Calculated properties

Within DFT-r2SCAN, Y4Sc3S8 in R-3m is found to have an average volume per atom of 20.7 A^3/atom. Within DFT-r2SCAN, Mo2RbO4 in P-1 is found to have an average volume per atom of 14.3 A^3/atom. Within DFT-r2SCAN, ordered In1.5Ga0.5O3 in Pmmn is found to have an average volume per atom of 12.4 A^3/atom. Within DFT-r2SCAN, Ni16Co4Fe3B6 in F-43m is found to have an average volume per atom of 9.6 A^3/atom. Within DFT-r2SCAN, Nb15O37 in C2/m is found to have an average volume per atom of 14.1 A^3/atom. Co2Si-type SnPd2 was studied in DFT-r2SCAN, where its average volume per atom equals 16.8 A^3/atom. Within DFT-r2SCAN, Sn2RuSc3LaSr in P4mm is found to have an average volume per atom of 26.9 A^3/atom. HgCdTe2 in R3m was studied in r²SCAN+rVV10, where its average volume per atom equals 34.7 A^3/atom. La16NiAu23Al7At in P1 was studied in DFT-r2SCAN, where its average volume per atom equals 24.3 A^3/atom. Ti2HfO6 in I4_1/amd was studied in DFT-HSE06, where its average volume per atom equals 12.2 A^3/atom. Sc2SiSb in Cmcm was studied in DFT-r2SCAN, where its average volume per atom equals 21.7 A^3/atom. Within DFT-r2SCAN, WZr2CaO8 in I-42m is found to have an average volume per atom of 12.0 A^3/atom.